Simulation summary

## tetragonal BaTiO3 [P4mm], +1.6% biaxial strain in the (110) plane
PET-OMat-S+D3(BJ) (machine-learned potential) results
energy relative to the unstrained cell: 5.142 meV/atom
mean in-plane stress, positive in tension: 3.801 GPa